DFT results

NbCo6Al5 (space group Cmmm, #65) | HSE06 hybrid DFT | D(E) averaged from about 0.4 eV below to about 0.4 eV above E_F: 0.356 states/eV per atom | spin polarisation of the electronic states near the Fermi level: -9.89 % | largest local magnetic moment (spin contribution): 1.068 μB
Rb2PdPtO4 (space group C2), Amm2 order | TASK | D(E) averaged from about 0.4 eV below to about 0.4 eV above E_F: 0.690 states/eV per atom
Fe2CoPd9 (space group P4/mmm, #123), shear strain of +4.5% between the [001] and [100] directions | r2SCAN meta-GGA | D(E) averaged from about 0.4 eV below to about 0.4 eV above E_F: 0.772 states/eV per atom | spin polarisation of the electronic states near the Fermi level: -49.71 % | largest local magnetic moment (spin contribution): 3.478 μB
Mo4Co2NiPt (space group Pmm2, #25) | SOGGA | D(E) averaged from about 0.4 eV below to about 0.4 eV above E_F: 0.841 states/eV per atom
Ti6PdSn (space group P3, #143) | OFR2 (remark: doubtful: the average over energy may be far from the value at the Fermi level itself, and can even change the other way) | D(E) averaged from about 0.4 eV below to about 0.4 eV above E_F: 1.155 states/eV per atom
Pd7Ni2Sn2Sb (space group P-3m1, #164), external pressure of 8 GPa | r2SCAN meta-GGA | D(E) averaged from about 0.4 eV below to about 0.4 eV above E_F: 0.471 states/eV per atom
Sc5GeSeS4 (space group C2/m, #12), (010) in-plane biaxial strain of +3.6%, no out-of-plane cell relaxation | HSE06 hybrid DFT | D(E) averaged from about 0.4 eV below to about 0.4 eV above E_F: 0.204 states/eV per atom | elastic strain energy: 29.07 meV atom⁻¹ | mean in-plane normal stress in the tension-positive convention: 5.839 GPa
Ti5W3CN3 (space group Imm2, #44) | DFT (PBEsol) | D(E) averaged from about 0.4 eV below to about 0.4 eV above E_F: 0.608 states/eV per atom
NbSn4S8Se2 (space group P3m1, #156), shear strain of +3% between the [11-20] and [0001] directions | r2SCAN+rVV10 | D(E) averaged from about 0.4 eV below to about 0.4 eV above E_F: 0.154 states/eV per atom | elastic strain energy: 0.671 meV atom⁻¹ | shear stress: 0.309 GPa
NiGaSi2O6 (space group R3, #146), 46% unlike-species pairs, R3 ordering | DFT (PBEsol) | D(E) averaged from about 0.4 eV below to about 0.4 eV above E_F: 0.298 states/eV per atom | spin polarisation of the electronic states near the Fermi level: -88.61 % | largest local magnetic moment (spin contribution): 1.039 μB
TiNi4Zn2Ge (space group P4/mmm, #123), 67% unlike-species pairs, P4/mmm ordering | r2SCAN meta-GGA | D(E) averaged from about 0.4 eV below to about 0.4 eV above E_F: 0.578 states/eV per atom | ΔE relative to the P4/mmm ordered structure (100% unlike pairs): -43.53 meV atom⁻¹
LaSb2 (space group P4/nmm, #129) | rVV10 | D(E) averaged from about 0.4 eV below to about 0.4 eV above E_F: 0.718 states/eV per atom
Se (space group Cmme), at 4.5 GPa | HSE06+D3(BJ) (remark: doubtful: the cell's symmetry or starting geometry may have kept it from a lower structure) | D(E) averaged from about 0.4 eV below to about 0.4 eV above E_F: 0.458 states/eV per atom
La4Ni8AgPdSb6 (space group I-42m, #121) | DFT (PBEsol) | D(E) averaged from about 0.4 eV below to about 0.4 eV above E_F: 0.615 states/eV per atom
Y3Sc3AsTe5 (space group Cm, #8) | rVV10 | D(E) averaged from about 0.4 eV below to about 0.4 eV above E_F: 0.542 states/eV per atom
Fe13Ge3 (space group Pm-3m, #221), under uniaxial strain of -1.5% in the [111] direction | HSE12s | D(E) averaged from about 0.4 eV below to about 0.4 eV above E_F: 0.275 states/eV per atom | spin polarisation of the electronic states near the Fermi level: -24.02 % | largest local magnetic moment (spin contribution): 3.231 μB
TaSeS (space group R3m), R3m order with 25% unlike pairs | mBEEF | D(E) averaged from about 0.4 eV below to about 0.4 eV above E_F: 0.627 states/eV per atom
Pd2As (space group Cmc2_1, #36), -2.4% (001) biaxial strain | AM05 | D(E) averaged from about 0.4 eV below to about 0.4 eV above E_F: 0.383 states/eV per atom
Sn5Pb4Si3 (space group P3m1, #156), +1.5% (11-20) biaxial strain | HSE06 hybrid DFT | D(E) averaged from about 0.4 eV below to about 0.4 eV above E_F: 0.146 states/eV per atom
IrPtRh4Ni2Al8 (space group Imm2, #44), under uniaxial strain of -1.5% in the [001] direction | r2SCAN meta-GGA | D(E) averaged from about 0.4 eV below to about 0.4 eV above E_F: 0.454 states/eV per atom | elastic strain energy: 2.355 meV atom⁻¹ | uniaxial stress (+ tensile, − compressive): -3.721 GPa
ZrCo2Si2 (space group I4/mmm, #139) | MS0 | D(E) averaged from about 0.4 eV below to about 0.4 eV above E_F: 0.399 states/eV per atom
marcasite-type RhN2 | LAK | D(E) averaged from about 0.4 eV below to about 0.4 eV above E_F: 0.456 states/eV per atom
Ru9O10 (space group P-1, #2) | DFT (PBEsol) | D(E) averaged from about 0.4 eV below to about 0.4 eV above E_F: 0.755 states/eV per atom | Hill shear modulus: 57.47 GPa | modulus of elasticity (Hill average): 157.6 GPa | polycrystalline Poisson's ratio ν (Hill average): 0.371 | polycrystalline longitudinal sound velocity: 5.684 km s⁻¹ | transverse sound velocity v_t of the polycrystalline aggregate: 2.577 km s⁻¹
Sc2Al3SiGe (space group P1, #1) | r2SCAN+D3(BJ) | D(E) averaged from about 0.4 eV below to about 0.4 eV above E_F: 0.283 states/eV per atom
Sn3Si5C8 (space group P3m1, #156), external pressure of 1.5 GPa | rev-vdW-DF2 | D(E) averaged from about 0.4 eV below to about 0.4 eV above E_F: 0.187 states/eV per atom
Zr3Hf2TiGe2P (space group Amm2, #38), 33% unlike-species pairs, Amm2 ordering | optPBE-vdW | D(E) averaged from about 0.4 eV below to about 0.4 eV above E_F: 0.476 states/eV per atom
AlMo (space group R-3m) | r2SCAN+SOC | D(E) averaged from about 0.4 eV below to about 0.4 eV above E_F: 0.613 states/eV per atom | ΔE relative to C2/m: 151.7 meV atom⁻¹
Ti2Ta3Si4 (space group P2_1/c, #14), at the lattice parameters of Hf2Ta3Si4 | HSE12+SOC | D(E) averaged from about 0.4 eV below to about 0.4 eV above E_F: 0.307 states/eV per atom
Mo2Co5NiAl4 (space group I4/mmm, #139) | r2SCAN+rVV10 | D(E) averaged from about 0.4 eV below to about 0.4 eV above E_F: 0.605 states/eV per atom
TaV3B4 (space group Pm, #6) | DFT (PBEsol) | D(E) averaged from about 0.4 eV below to about 0.4 eV above E_F: 0.314 states/eV per atom | energy per atom referenced to the Cm atomic arrangement: -4.688 meV atom⁻¹
Mn2Pt3Zn (space group P-3m1, #164), at the lattice parameters of Mn2Co3Zn | DFT (PBEsol) | D(E) averaged from about 0.4 eV below to about 0.4 eV above E_F: 0.802 states/eV per atom | spin polarisation of the electronic states near the Fermi level: -14.24 % | largest local magnetic moment (spin contribution): 3.175 μB
AgCu2O4 (space group Imma, #74), -0.5% (010) biaxial strain | rSCAN | D(E) averaged from about 0.4 eV below to about 0.4 eV above E_F: 0.435 states/eV per atom